Calculated properties

Task: estimate the HSE06 hybrid DFT result for the V(Ti)⁰ defect (site 2 of 2) in WTi3O8 (P2/m) (24-atom cell, from the pure elements) (remark: doubtful: it includes the strain energy of another functional's geometry).
Answer: E_f 5.85 eV

Task: estimate the PET-MAD-S 1.6 (machine-learned potential) result for the Nb(W)⁰ defect in TaNb2WP4 (Pmm2) (32-atom cell, from the pure elements).
Answer: E_f -1.39 eV

Task: estimate the r2SCAN meta-GGA result for the V(W)⁰ defect in WMoIrRh (Pmmm) (32-atom cell, from the pure elements).
Answer: E_f 3.04 eV

Q: What does PET-OMat-S (machine-learned potential) give for the Ta(i)⁰ defect in TaRu3B (Pm-3m) (40-atom cell, from the pure elements)?
A: The E_f is 4.83 eV.

Task: estimate the HSE06 hybrid DFT result for the V(Sc)⁰ defect in ScAl2Si (I-4m2) (36-atom cell, from the pure elements) (remark: doubtful: it includes the strain energy of another functional's geometry).
Answer: E_f 2.17 eV

Task: estimate the HSE06 hybrid DFT result for the V(P)⁰ defect (site 1 of 4) in InAl2P3 (R3) (48-atom cell, from the pure elements) (remark: doubtful: it includes the strain energy of another functional's geometry).
Answer: E_f 5.32 eV

Q: What does r2SCAN meta-GGA give for the V(C)⁰ defect (site 1 of 5) in TiMo2Si2C5 (P3m1) (40-atom cell, from the pure elements)?
A: The E_f is 1.01 eV.

Task: estimate the MACE-MPA-0 (machine-learned potential) result for the Zr(Pt)⁰ defect in Zr2PtGa3 (P63/mmc) (36-atom cell, from the pure elements).
Answer: E_f 1.97 eV

Task: estimate the r2SCAN+D3(BJ) result for the Zn(i)⁰ defect in Be2Zn5S4Se3 (R3m) (56-atom cell, from the pure elements) (remark: doubtful: it includes the strain energy of another functional's geometry).
Answer: E_f 3.97 eV

Task: estimate the DFT (PBEsol) result for the Y(Sn)⁰ defect (site 2 of 2) in Y8Sn5Bi (I-4) (28-atom cell, from the pure elements).
Answer: E_f 3.74 eV

Q: What does r2SCAN meta-GGA give for a neutral Ti vacancy (14-fold site) in Ti6NiAl2 (P-62m) (27-atom cell, from the pure elements)?
A: The E_f is 3.02 eV.

Task: estimate the DFT (PBEsol) result for a neutral C interstitial in Hf3TaN4 (Pmm2) (32-atom cell, from the pure elements).
Answer: E_f 4.19 eV